* adsorbate-free Ir(111), band of the antisymmetric C-H stretch of CH3 bonded to Ga (4 modes per cell) at the reacting site after the step GaMe3 → GaMe2* + Me*, A_cell = 1.0 nm²: r²SCAN+rVV10 (remark: the product may have lower forms) d_avg of the bonds involved in the stretching mode 1.092 Å, axial component of the bond's Cartesian interatomic force constant 30.6 eV/Å²
* O interstitial near the amorphous ZrO2/amorphous SiO2 interface, 0.6 Å from interface 1 in a-ZrO2, bonded to 2 O for q = +2 and to 2 Si + 1 Zr for q = -2: hybrid DFT (HSE06) (remark: one site in one model; a metastable level; includes a wider rearrangement of the stack; the defect moves or rebonds away from this site; not converged with the cell's size; its depth differs with its charge; this method missed its lab check) ε(0/-1) − E_VBM, a-ZrO2 2.30 eV, separation between the amorphous ZrO2 conduction-band edge and the 0/-1 trap level, EC − Et 2.76 eV, ε(0/-1) − E_VBM, a-SiO2 3.06 eV, separation between the amorphous SiO2 conduction-band edge and the 0/-1 trap level, EC − Et 4.41 eV
* H-terminated AlN(0001) apart from the reaction site, reaction GaCl3(g) + NH2* → NH(GaCl2)* + HCl(g) (exchange with a surface group; the two bonds swap partners) at a surface Al atom, 75% H coverage of the top-layer atoms, H bonded to a neighbouring Al, lateral cell area 1.00 nm²: HSE06-D3(BJ)//r²SCAN+rVV10 (remark: not checked against measurements; the surface rearranged as it relaxed) reaction energy from separated reactants to separated products -0.79 eV
* non-crystalline Ga2O3, O atom (bonded to 3 Ga; 2.60 Å from the defect) at interstitial H (charge -1; as H on metal; nearest metals Ga at 1.7 Å, Ga at 1.9 Å, Ga at 2.8 Å, Ga at 3.2 Å and Ga at 3.3 Å): DFT (r2SCAN) (remark: such values missed their lab check; a learned potential made the glass; usually not the lowest form at this charge) NQCC C_Q for ¹⁷O 6.32 MHz, quadrupolar asymmetry parameter ηQ 0.69
* ZrB2 [P6/mmm], Sb_{i} defect: RPBE on r²SCAN geometries (remark: not checked against measurements; may not be converged with the cell's size; it pushes an atom of B off its site) solution energy of Sb relative to bulk Sb 12.46 eV
* water-induced Ge–Si bond scission in aqueous Ge(SiH3)(OH)2-SiH3 (a molecular model of SiGe), no further explicit solvent waters, etchant at 1 M, direct pathway, no adduct: r²SCAN-D4/SMD//B3LYP-D4 (remark: this method missed its lab check) ΔG(separated reactants → reactant complex) at 25 °C 9.5 kJ/mol, ΔG‡ relative to separated reactants (Ge-O forming, Ge-Si breaking, H transfer, 25 °C) 173.6 kJ/mol, free energy of the product complex with respect to the isolated reactants at 25 °C -13.7 kJ/mol
* zinc-blende ZnS(110) slab bearing two intact H2S, one SH and one H for every three surface Zn atoms, loss peak (mostly the scissor of SH2 bonded to Zn; the lower in wavenumber of 2 such) in the infrared difference spectrum (after less before, reacting groups only, field normal to the surface, 20 cm-1 line width) of the step S-H* + MoO2Cl2 → S-MoO2Cl* + HCl, A_cell = 1.2 nm²: r²SCAN+rVV10 (remark: the product may have lower forms) harmonic vibrational frequency 1137 1/cm
* reaction Ni(CH2CHCH2)(Cp)* → Ni(CH2CCH2)(Cp)* + H* on Ni-terminated δ-Ni2Si(100) (axes b < a < c) precovered with 5.7 CH3 per nm², lateral cell area: 1.05 nm²: rev-vdW-DF2 (remark: this method missed its lab check on clean surfaces' barriers; the layer rearranges into a higher form than its reference, and a lower one may exist; it binds differently on the clean surface) ETS(covered) − ETS(clean), both relative to the gas phase 1.93 eV
* Ti2N [P4_2/mnm], anti-rutile-type structure, in shear on (010) along [001], other stresses relaxed: DFT (r2SCAN) change in volume when sheared to 1.4% strain 0.0 %, change in volume when sheared to 3.5% strain 0.1 %, change in volume when sheared to 7% strain 0.2 %, change in volume when sheared to 10.5% strain 0.5 %, change in volume when sheared to 14% strain 0.7 %, change in volume when sheared to 17.5% strain 0.8 %
* AlCo [Pm-3m], (110) biaxial tension, equal in-plane strains, zero out-of-plane normal stress: DFT (r2SCAN) (remark: run without spin, though a magnetic state lies lower at the highest stress) perpendicular strain ε⊥ at an in-plane biaxial strain of 0.8% -0.4 %, perpendicular strain ε⊥ at an in-plane biaxial strain of 2% -1.0 %, perpendicular strain ε⊥ at an in-plane biaxial strain of 4% -2.0 %, perpendicular strain ε⊥ at an in-plane biaxial strain of 6% -3.1 %, perpendicular strain ε⊥ at an in-plane biaxial strain of 8% -4.3 %, perpendicular strain ε⊥ at an in-plane biaxial strain of 10% -5.6 %
* gaseous Se(NHMe)(NEtMe), name: (ethylmethylamido)(methylamido)selenium: ωB97M-V//ωB97X-D3(BJ) (remark: not checked against measurements) vertical ionisation energy (VIE) 8.22 eV
* non-crystalline In-Ga oxide of metal composition In:Ga = 2:1, Ga atom (bonded to 5 O at 1.92 to 2.13 Å), pristine structure from quench run 7: LAK on r²SCAN geometries (remark: such values missed their lab check; a learned potential made the glass) ⁷¹Ga C_Q 22.1 MHz
* interstitial B at the Σ3 (112)[1-10] symmetric tilt grain boundary in L12 Al3Sc, number of solute atoms per unit GB area = 1.22 nm⁻²: PBEsol + Landauer transport (remark: the same calculation in r2SCAN missed its lab check on pure metals' clean boundaries; may not be converged) change in specific resistance relative to the clean grain boundary 0.15 fΩ m², area-normalized resistance 1.89 fΩ m², mean reflection coefficient for electrons 51.6 %, Landauer conductance per unit area 0.2734 ×10¹⁵ S/m²
* Si/Ti-terminated Ti5Si3(0001) with one Ti atom 0.2 Å below the surface replaced by Cu: r²SCAN+rVV10 on rescaled rev-vdW-DF2 geometries (remark: the same calculation in rev-vdW-DF2 missed its lab check on pure metals; the slab may have a lower magnetic state) reaction energy ΔE for host + Cu(s) → Cu-substituted host + Ti(s) 0.76 eV, energy change on moving the impurity to this site from an equivalent site 5.1 Å below the surface -1.37 eV
* SiH4(ads) → SiH3(ads) + H(ads) on Si-terminated IrSi(011), axes b < a < c, at an Cl precoverage of 8.9 nm⁻², lateral cell area: 1.57 nm²: r²SCAN+rVV10//rev-vdW-DF2 (remark: the same calculation in rev-vdW-DF2 missed its lab check on clean surfaces' barriers) forward activation barrier from the adsorbed reactant 0.22 eV, transition-state energy relative to the separately adsorbed products 2.31 eV
* diamond-cubic Ge [Fd-3m], (Al_{Ge}–In_{Ge}) defect complex, net spin moment: 1 μB for charge -1, 0 μB for charge -2: HSE06 + one-dimensional multiphonon theory (remark: the pair isn't bound at some charges; from an extrapolated curve; other routes probably dominate; such values missed their lab check badly, and real capture can be far faster) σp (direct multiphonon, 300 K, q = -2) 5.6e-16 cm², σp (direct multiphonon, 150 K, q = -2) 3e-17 cm², σp (direct multiphonon, 450 K, q = -2) 2.6e-15 cm², direct multiphonon rate coefficient for hole capture at T = 300 K into the defect with initial charge q = -2 1.1e-08 cm³/s, apparent activation energy Eσ for hole capture at charge -2, from the cross-section near 300 K 0.11 eV
* the aqueous cleavage of the Si-O bond of Si(OH)2F-OSi(OH)3 (a cluster model of SiO2) by acid hydrolysis with H3O⁺, 6 further explicit waters, etchant at 1 mol/L, associative path: ωB97M-V/SMD//B3LYP-D4 (remark: this method missed its lab check; probably too high, as the hydronium must stay beside the bond) ΔG(separated reactants → reactant complex) at 25 °C 12.2 kJ/mol, ΔG‡(TS1) vs. separated reactants (Si–O formation + H transfer, 25 °C) 55.5 kJ/mol, relative Gibbs energy of intermediate 1 (adduct, 25 °C, separated reactants = 0) 50.3 kJ/mol, Gibbs free energy of the second transition state (H transfer) relative to the separated reactants at 25 °C 55.0 kJ/mol, free energy of intermediate 2 (an adduct) with respect to the isolated reactants at 25 °C 53.8 kJ/mol, Gibbs free energy of TS3 (Si-O bond cleavage) relative to the separated reactants at 25 °C 55.5 kJ/mol
* vapor-phase addition of NH3 to MoO2(C5H7O2)2 to form Mo(NH2O)(C5H7O2)2(OH), acac: acetylacetonate: PBE0-D3(BJ)//ωB97X-D3(BJ) (remark: not checked against measurements) enthalpic barrier at 298 K from infinitely separated reactants along the triplet reaction path 267.3 kJ/mol
* non-crystalline InGaZnO4 carrying 6.9 OH per nm² of surface, N atom (in C4H13N2OSn; bonded to 2 C and Sn, and to Ga of the surface) of the adsorbed product of the step O-Sn(NMe2)3* + H2O → O-Sn(NMe2)2(OH)* + HNMe2 (earlier: Sn(NMe2)4 binds at O-H and loses NMe2 as HNMe2), adsorbate coverage of 0.86 per nm²: HSE06 ΔSCF on r²SCAN+rVV10 geometries (remark: its lab check passed, but had no case like this; one small patch, and a learned potential made the glass; the surface is metastable, as it has a lower form; the product may have lower forms) N 1s BE (vs. E_vac of the adsorbate-free surface, one-point calibration to experiment) 403.40 eV
* aqueous conversion of [Hf(C6H4NO2)(OH)(H2O)5]²⁺ (dodecahedral, singlet, ligand bound by 1 carboxyl O and 1 ring N) to [Hf(C6H5NO2)(OH)2(H2O)3]²⁺ (octahedral, singlet, ligand bound by 1 carboxyl O, protonated at ring N), balanced by liquid water; ligand, in any protonation state: picolinate: ωB97M-V/SMD//B3LYP-D4 with no outer waters (remark: not checked against measurements) standard Gibbs free energy change at 25 °C 5.6 kJ/mol
* reaction Si(OH)(CH3)2(OSi(OH)3) + H2O2 = Si(OH)(CH3)2(OOH) + Si(OH)4 (aqueous, as written), undissociated species, c = 1 mol/L, pure H2O as implicit solvent only: ωB97M-V/C-PCM//B3LYP-D4 (remark: checked against only a few measurements) Gibbs free energy of reaction at 25 °C 19.4 kJ/mol
* gaseous BCl2(OEt), name: dichloro(ethoxy)borane: binary-encounter-Bethe (BEB) theory on G0W0 levels//ωB97X-D3(BJ) (remark: not checked against measurements) Maxwellian-averaged ionization rate coefficient at an electron temperature of 2 eV 1.9e-16 m³/s, Maxwellian-averaged ionization rate coefficient at an electron temperature of 3 eV 2.1e-15 m³/s, Maxwellian-averaged ionization rate coefficient at an electron temperature of 5 eV 1.7e-14 m³/s, Maxwellian-averaged ionization rate coefficient at an electron temperature of 10 eV 9.7e-14 m³/s
* interstitial H in the HfO2/Ge(001) interface region, 1.2 Å into the Ge from interface 2, the lower (001) face of Ge against HfO2, bonded to 1 O at charge +1, bonded to 1 O at charge -1: hybrid DFT (HSE06) (remark: one site in one model; this method missed its lab check) isotropic hyperfine coupling constant A_iso of the 73Ge nucleus with the most spin density, charge state 0 -274.3 MHz
* amorphous InGaZnO_x (In/Ga/Zn molar ratio 4/1/1), O atom (bonded to 2 In and 1 Zn; 3.49 Å from the defect) at interstitial H (charge -1; as H on metal; nearest metals In at 1.8 Å, Zn at 2.0 Å, In at 2.6 Å, Ga at 3.0 Å and Ga at 3.2 Å): DFT (r2SCAN) (remark: not checked against measurements; a learned potential made the glass; usually not the lowest form at this charge; without the cell's charged background, about 0.2 eV higher per unit of positive charge; with the core hole its sign may differ) O 1s binding energy shift in the initial-state approximation, relative to the O mean in the pristine film -0.11 eV, initial-state contribution to the O 1s binding energy shift, referenced to the same atom with no defect present 0.25 eV